Computed values

PBE predicts that the (100) surface of TaSiAs in P4/nmm (3.5 Å film) has a work function Φ of 4.8 eV.